Calculated properties

compound  case  method  remark  height of the +1/0 charge-state transition level above the valence band maximum of monoclinic HfO₂ [eV]  height of the 0/-1 charge-state transition level above the valence band maximum of monoclinic HfO₂ [eV]
C on Hf's site near the interface of monoclinic HfO2(001) on amorphous SiO2  interface 2, 0.4 Å deep in monoclinic HfO₂, 7 bonds to O  TASK  one site in one model; a metastable level in HSE06; includes a wider rearrangement of the stack; the same calculation in HSE06 missed its lab check  0.38  5.21